DFT results

At the r²SCAN level, GdMnCu₄ (#65) shows a computed band gap of 0.00 eV.

At the HSE level, Bi₂Ta₃Nb₃S₁₂ (#189) (remark: without spin-orbit coupling) shows a computed band gap of 0.27 eV.

According to HSE, (SF₃)(BF₄) (trifluorosulfonium tetrafluoroborate) (#196) has a computed band gap of 6.88 eV.

According to r²SCAN, Zr₃TaO₃NS₄ (#12) has a computed band gap of 1.86 eV.

At the HSE level, LiHfPtTl (#216) shows a computed band gap of 1.28 eV.

At the HSE level, KCdAs (#194) shows a computed band gap of 0.55 eV.

At the r²SCAN level, Ga4B39N32 (P-3m1) shows a computed band gap of 0.00 eV.

At the r²SCAN level, LuTaP₂ (#194) shows a computed band gap of 0.00 eV.